DFT results

compound	symmetry	functional	reflectivity at 450 nm [%]	reflectivity at 550 nm [%]	reflectivity at 633 nm [%]	reflectivity at 650 nm [%]
Al$_{3}$Ba$_{3}$Si$_{2}$	#63	r2SCAN meta-GGA	41	42	43	43
Al$_{3}$MgY$_{2}$	#194	r2SCAN meta-GGA	55	57	57	57
AlZnNiCo	#216	r2SCAN meta-GGA	45	55	62	62
LaAu4As	F-43m	r2SCAN meta-GGA	53	58	55	56